Computed values

Tl₄NaBr₃I₂ [C2/m, #12]; r2SCAN meta-GGA; electron effective mass: 0.51 m_e
calcium metatantalate [C2/m, #12]; DFT (PBEsol); electron effective mass: 1.19 m_e
BiCa₂K₂As [P4mm, #99]; DFT (PBEsol); electron effective mass: 0.19 m_e
InSr₂SbO₆ [C2/m, #12]; r2SCAN meta-GGA; electron effective mass: 0.34 m_e
AlGaAg₂O₄ [Pmma, #51]; r2SCAN meta-GGA; electron effective mass: 0.42 m_e
Hg2Be3S5 [R3m]; HSE06 hybrid DFT; electron effective mass: 0.25 m_e
CuHg2GaTeS3 [Cm]; HSE06 hybrid DFT; electron effective mass: 0.09 m_e
MoCrCa₂O₈ [I4̄m2, #119]; vdW-DF2; electron effective mass: 1.80 m_e
Bi₂CdMgK₂ [P4̄m2, #115]; rMGGAC; electron effective mass: 0.12 m_e
Al₆P₂AsSb₃ [P3m1, #156]; r2SCAN meta-GGA; electron effective mass: 0.38 m_e
AlCd₃ScO₆ [R3m, #160]; r2SCAN meta-GGA; electron effective mass: 0.31 m_e
BaSr₃AsBiO [I4mm, #107]; r2SCAN meta-GGA; electron effective mass: 0.25 m_e
ZnMgI₃Br [P1, #1]; r2SCAN+D3(BJ); electron effective mass: 0.39 m_e
Li₂CS₃ [P2₁/m, #11]; rVV10; electron effective mass: 1.08 m_e
ZnCdMg₂Se₃S [Cm, #8]; r2SCAN+D3(BJ); electron effective mass: 0.19 m_e
SnRaCl₃F₃ [P1, #1]; rev-vdW-DF2; electron effective mass: 0.56 m_e
RuSbAs [Pmn21]; MS1; electron effective mass: 0.67 m_e
ZnCu₂SiS₃Te [Cm, #8]; TASK (remark: doubtful); electron effective mass: 0.30 m_e
CuMgNaF₆ [P312, #149]; HISS (remark: doubtful); electron effective mass: 5.82 m_e
GaAl7P8 [P3m1]; r2SCAN meta-GGA; electron effective mass: 0.38 m_e
Sn₃GeS₄ [Pm, #6]; SOGGA; electron effective mass: 0.28 m_e
MgSr₂BaTe₄ [P2/m, #10]; r2SCAN meta-GGA (remark: doubtful); electron effective mass: 0.21 m_e
Ga₂Zn₂MgO₆ [R3m, #160]; r2SCAN meta-GGA; electron effective mass: 0.26 m_e
CaCdO2 [Pnma]; DFT-LDA; electron effective mass: 0.28 m_e
GeBiF₅ [C2/c, #15]; DFT (PBEsol); electron effective mass: 0.55 m_e
RbNaSc2S4 [P-6m2]; HLE17; electron effective mass: 1.05 m_e
Ba₄SbI₅ [C2/m, #12]; HSE06 hybrid DFT; electron effective mass: 0.49 m_e
BaSrBiTaO6 [R3]; SG4; electron effective mass: 0.62 m_e
CaLi₂Cl₂Br₂ [Cmmm, #65]; r2SCAN meta-GGA; electron effective mass: 0.77 m_e
AuSbS2 [Pm]; rev-vdW-DF2; electron effective mass: 0.28 m_e
AgBa₂LiP₂ [P6̄m2, #187]; HSE06 hybrid DFT; electron effective mass: 0.43 m_e
Zn₃AgKS₂O₂ [Cm, #8]; r2SCAN+rVV10; electron effective mass: 0.23 m_e